DFT results

[vdW-DF-C09] CrOCl, 2D sheet: maximum site-projected spin moment = 2.756 μ_B